DFT results

hybrid DFT (HSE06) gives CsTl$_{2}$Bi$_{2}$Cl$_{9}$ (space group P$\bar{3}$m1, trigonal) a calculated band gap of 3.69 eV.